{"formula": "LiHfIrGe", "sg": "F-43m, no. 216", "case": "+4.5% [001]/[110] shear strain", "xc": "GGA-PBEsol", "remark": "without LO-TO splitting", "top zone-centre optical mode [1/cm]": 429}
{"formula": "ReFeB2", "sg": "Amm2", "case": "on the lattice of MnFeB2", "xc": "GGA-PBEsol", "density of states within about 0.2 eV of the Fermi energy [states/eV per atom]": 0.767, "average electron speed at the Fermi level [10⁵ m/s]": 2.755, "near-EF spin polarization [%]": -35.01, "largest local magnetic moment (spin contribution) [Bohr magnetons]": 0.924}
{"formula": "LiGaSSe", "sg": "I2_12_12_1, no. 24", "case": "-1% (010) biaxial strain", "xc": "GGA-PBEsol", "lowest optical phonon frequency at Γ (imaginary shown as negative) [1/cm]": 83.10}
{"formula": "SrHe2TiF6", "sg": "Fm-3m, no. 225", "xc": "r²SCAN+D3(BJ)", "lowest optical phonon frequency at Γ (imaginary shown as negative) [1/cm]": 27.91, "mean electronic dielectric constant ε∞": 2.018, "n∞ (orientational average)": 1.421, "double refraction (ne − no)": 0.000}
{"formula": "W2GeSi3", "sg": "P4/nmm", "xc": "GGA-PBEsol", "remark": "without LO-TO splitting", "top zone-centre optical mode [1/cm]": 430}
{"formula": "Ti2RhPtAl2", "sg": "P-6m2, no. 187", "xc": "GGA-PBEsol", "stiffness matrix element C33 [GPa]": 261.2, "stiffness matrix element C44 [GPa]": 20.49, "ν_VRH": 0.374, "vL (polycrystal) [km s⁻¹]": 5.294, "polycrystalline transverse sound velocity [km s⁻¹]": 2.377, "Debye temperature from elastic constants [K]": 326.0}
{"formula": "PbBr3", "sg": "C2/m", "case": "+1.12% shear strain between [100] and [010]", "xc": "rVV10", "lowest optical phonon frequency at Γ (imaginary shown as negative) [1/cm]": 25.77}
{"formula": "Mn2Ga2S5", "sg": "P-3m1", "xc": "v2-sregTM", "remark": "not the ground state", "near-EF spin polarization [%]": 29.95, "largest local magnetic moment (spin contribution) [Bohr magnetons]": 4.341}
{"formula": "Cs2TiBr5I", "sg": "I4mm, no. 107", "xc": "optPBE-vdW", "harmonic average of the effective mass of holes over crystal directions [m_e]": 0.914}
{"formula": "ZrSnPtS6", "sg": "P3m1", "case": "+1.5% shear strain between [11-20] and [1-100]", "xc": "rVV10", "calculated electronic band gap [eV]": 0.47}
{"formula": "Ti4AlSiC2", "sg": "P-6m2, no. 187", "xc": "r²SCAN", "ΔHf [eV/atom]": -0.86}
{"formula": "Mg4STe3", "sg": "Cm, no. 8", "case": "+2% (001) biaxial strain", "xc": "r²SCAN", "unit cell dimension a [Å]": 14.98, "b-axis lattice constant [Å]": 4.515, "unit-cell parameter c [Å]": 7.527, "calculated density [g/cc]": 3.416, "mean NN distance [Å]": 2.642, "smallest first-neighbour distance of sulfur [Å]": 2.486}
{"formula": "LiSr2CuSb2", "sg": "P-6m2", "xc": "HSE", "calculated Eg (direct) [eV]": 1.368, "harmonic average of the effective mass of holes over crystal directions [m_e]": 0.156}
{"formula": "Ba4SrO5", "sg": "I4/m", "case": "+3.38% shear strain between [110] and [001]", "xc": "HSE", "calculated Eg (direct) [eV]": 3.486}
{"formula": "V5Al", "sg": "Cmmm, no. 65", "case": "under an applied pressure of 20 GPa", "xc": "HISS", "remark": "without LO-TO splitting", "top zone-centre optical mode [1/cm]": 452}
{"formula": "ScInW2N6", "sg": "Pm, no. 6", "xc": "GGA-PBEsol", "lowest optical phonon frequency at Γ (imaginary shown as negative) [1/cm]": 49.18}